{"compound": "CoF6Ga", "space_group": "R-3, No. 148", "method": "PET-OMat-S (machine-learned potential)", "shear modulus (Hill average) [GPa]": 34.20, "Young's modulus (Hill average) [GPa]": 76.43, "elastic constant C11 [GPa]": 69.65, "elastic constant C12 [GPa]": -13.04, "elastic constant C13 [GPa]": 31.71, "elastic constant C33 [GPa]": 106.0}